{"formula": "amorphous In-Ga-Zn oxide (In:Ga:Zn = 10:1:1)", "case": "O atom (bonded to 3 In and 1 Zn at 1.94 to 2.38 Å), defect-free, quenched sample 5", "xc": "DFT-r2SCAN", "remark": "such values missed their lab check; a learned potential made the glass", "¹⁷O NMR quadrupolar coupling parameter C_Q [MHz]": -1.82, "EFG asymmetry parameter η": 0.73}